Computed values

With transition-state theory on HSE06-D3(BJ)//r2SCAN+rVV10 (no better than guessing on published processes), we obtain for the initial uptake of bis(2,4-dimethylpentadienyl)ruthenium with no inhibitor on amorphous Si3N4 with 4.3 NH2 and 4.3 NH per nm² versus amorphous SiO2 with 4.1 OH per nm² (precursor at 10 Pa) (remark: r2SCAN+rVV10 missed its lab check on sticking probabilities; first steps on ideal surfaces, not a film's selectivity; one patch of a glass that a learned potential made; the limits are for a further step that takes 1 s or no time; the slab has a lower form; this approach missed its lab check on selectivity; uptake on Si3N4 may be too high; uptake on SiO2 is rough) a lower limit of the base-10 logarithm of the rate of uptake on Si3N4 relative to that on SiO2 at 150 °C of -9.3 and an upper limit of the common logarithm of the ratio of the uptake rate on Si3N4 to that on SiO2 at 150 °C of -0.3.